[LDA] RuWO5 (space group I4mm): magnetic moment per atom = 0.00 μB/atom